Computed values

formula	symmetry	method	result	expt.
MnOs2	Cmcm, no. 63	DFT-r2SCAN	D_calc 17.84 g/cc; energy above the lowest-energy combination of other phases 64 meV/atom; E_coh 6.50 eV/atom; density of states at the Fermi energy 0.70 per eV per atom	-
CaMg2Cl6	P-31m, no. 162	DFT-r2SCAN	D_calc 2.36 g/cc; energy above the lowest-energy combination of other phases 6 meV/atom; E_coh 3.83 eV/atom	-
Sc2TaSn2N2	P-6m2	DFT-r2SCAN	D_calc 7.99 g/cc; energy above the lowest-energy combination of other phases 186 meV/atom; E_coh 5.68 eV/atom; density of states at the Fermi energy 0.52 per eV per atom	-
dihafnium sulfide (Hf2S)	P63/mmc, no. 194	DFT-r2SCAN	D_calc 11.11 g/cc; energy above the lowest-energy combination of other phases -44 meV/atom; E_coh 6.40 eV/atom; density of states at the Fermi energy 0.37 per eV per atom	density 11 g/cm³ (x-ray)
Sr6Mg2Sb2Te5	P-3m1	r2SCAN+rVV10	D_calc 4.62 g/cc; energy above the lowest-energy combination of other phases 19 meV/atom; E_coh 3.88 eV/atom	-
Sr2ZrTaO6	P21/c, no. 14	DFT-r2SCAN	D_calc 6.69 g/cc; energy above the lowest-energy combination of other phases 44 meV/atom; E_coh 6.78 eV/atom; density of states at the Fermi energy 0.22 per eV per atom	-
CsRbHf4Zr4N10	P2/m	r2SCAN+rVV10	D_calc 8.76 g/cc; energy above the lowest-energy combination of other phases 22 meV/atom; E_coh 6.77 eV/atom; density of states at the Fermi energy 0.16 per eV per atom	-
WZn2Ga	P4/mmm, no. 123	DFT-r2SCAN	D_calc 11.16 g/cc; E_coh 3.26 eV/atom; density of states at the Fermi energy 0.43 per eV per atom	-
potassium hyperoxide (KO2)	Immm, no. 71	DFT-r2SCAN	D_calc 2.34 g/cc; energy above the lowest-energy combination of other phases -63 meV/atom; E_coh 3.12 eV/atom	KO2 (I4/mmm): density 2.16 g/cm³ (298 K)
RbCa7W7ReO32	P2, no. 3	r2SCANh	D_calc 6.07 g/cc	-
Na3TlLa4Se8	R-3m, no. 166	DFT-r2SCAN	D_calc 5.07 g/cc; energy above the lowest-energy combination of other phases 15 meV/atom; E_coh 4.50 eV/atom	-
NbNiSi	Pnma	DFT-r2SCAN	D_calc 7.43 g/cc; energy above the lowest-energy combination of other phases -48 meV/atom; E_coh 5.99 eV/atom; density of states at the Fermi energy 0.61 per eV per atom	-
Th3C2Bi2	R-3m	r2SCAN+D4	D_calc 10.45 g/cc; density of states at the Fermi energy 0.428 per eV per atom	-
zirconium(IV) oxide (ZrO2)	P21/m, no. 11	DFT-r2SCAN	D_calc 5.41 g/cc; energy above the lowest-energy combination of other phases 66 meV/atom; E_coh 7.47 eV/atom	ZrO2 (P21/c): cohesive energy 7.59 eV per atom (atomization enthalpy at 298 K, from measured heats, thermochemical cycle); ZrO2 (baddeleyite, P21/c): density 5.89 g/cm³
Ca24Mg7PtO32	C2/m, no. 12	PBE0	D_calc 3.73 g/cc; energy above the lowest-energy combination of other phases 101 meV/atom	-
CsRhTe2	R-3m	r2SCAN+rVV10	D_calc 6.71 g/cc; energy above the lowest-energy combination of other phases 33 meV/atom; E_coh 3.63 eV/atom	-
Ni11CuIn2AlTe2	I4mm, no. 107	DFT-r2SCAN	D_calc 8.66 g/cc; energy above the lowest-energy combination of other phases 63 meV/atom; E_coh 4.15 eV/atom; density of states at the Fermi energy 0.51 per eV per atom	-
Tb5Ag2Sb	Fmmm, no. 69	r2SCAN+rVV10	D_calc 8.92 g/cc; energy above the lowest-energy combination of other phases 73 meV/atom; density of states at the Fermi energy 0.86 per eV per atom	-
Ta4BeSi3As4	Amm2, no. 38	DFT-r2SCAN	D_calc 9.83 g/cc; energy above the lowest-energy combination of other phases 27 meV/atom; E_coh 5.57 eV/atom; density of states at the Fermi energy 0.26 per eV per atom	-
TiVP4	Cm, no. 8	DFT-r2SCAN	D_calc 4.26 g/cc; energy above the lowest-energy combination of other phases 115 meV/atom; E_coh 4.49 eV/atom; density of states at the Fermi energy 0.40 per eV per atom	-
half-Heusler MgCuSb	F-43m, no. 216	DFT-r2SCAN	D_calc 5.89 g/cc; energy above the lowest-energy combination of other phases -52 meV/atom; E_coh 3.05 eV/atom; density of states at the Fermi energy 0.11 per eV per atom	-
In2BP3O12	P63/m, no. 176	DFT-r2SCAN	D_calc 3.84 g/cc; energy above the lowest-energy combination of other phases 11 meV/atom; E_coh 5.39 eV/atom	In2BP3O12 (hexagonal): density 3.901 g/cm³ (calculated from X-ray cell)
RbFe(SeO3)2	R-3, no. 148	r2SCAN+U+rVV10	D_calc 4.26 g/cc	-
Ti4Mo2Tc3	P-3m1, no. 164	DFT-r2SCAN	D_calc 8.28 g/cc; energy above the lowest-energy combination of other phases -17 meV/atom; E_coh 5.86 eV/atom; density of states at the Fermi energy 0.70 per eV per atom	-
indium(III) tungstate (In2W3O12)	P213, no. 198	DFT-PBEsol	D_calc 4.76 g/cc; energy above the lowest-energy combination of other phases 36 meV/atom	-
Mg20Sb13	C2/m, no. 12	r2SCAN+rVV10	D_calc 3.62 g/cc; energy above the lowest-energy combination of other phases 103 meV/atom; E_coh 2.58 eV/atom; density of states at the Fermi energy 0.19 per eV per atom	-
Ag6Ti2SnS9	R3, no. 146	DFT-r2SCAN	D_calc 5.19 g/cc; energy above the lowest-energy combination of other phases 33 meV/atom; E_coh 3.76 eV/atom	-
AuRh2S4	P2/m, no. 10	r2SCAN+rVV10	D_calc 6.07 g/cc; energy above the lowest-energy combination of other phases 162 meV/atom; E_coh 4.33 eV/atom; density of states at the Fermi energy 0.72 per eV per atom	-
orthorhombic yttrium molybdate	Pbcn, no. 60	DFT-r2SCAN	D_calc 3.08 g/cc; energy above the lowest-energy combination of other phases 8 meV/atom; E_coh 6.20 eV/atom	Y2Mo3O12 (tetragonal, P-421m): density 4.79 g/cm³
GdZn8In14AlSn8Sb32	P-4, no. 81	r2SCAN+rVV10	D_calc 5.64 g/cc; energy above the lowest-energy combination of other phases 39 meV/atom; E_coh 2.89 eV/atom	-
YIrO4	P21/c, no. 14	DFT-r2SCAN	D_calc 7.88 g/cc; energy above the lowest-energy combination of other phases 11 meV/atom; E_coh 5.87 eV/atom	-
CaNbF6	R-3m, no. 166	DFT-r2SCAN	D_calc 2.72 g/cc; energy above the lowest-energy combination of other phases 28 meV/atom; E_coh 5.35 eV/atom	-